First-principles data

With r2SCAN+rVV10, we obtain for cubic Sr3SbBr3 in No. 214 a shear modulus of 12 GPa and a Young's modulus of 29 GPa.
With r²SCAN, we obtain for orthorhombic Cr4AlB5 in No. 38 a net magnetic moment of 0.00 μB per atom.